Q: What does vdW-DF-cx give for SnAgPd2 (P-6m2)?
A: The density of states within about 0.2 eV of the Fermi energy is 0.362 states/eV per atom and the Fermi-surface average of vF is 6.653 10⁵ m/s.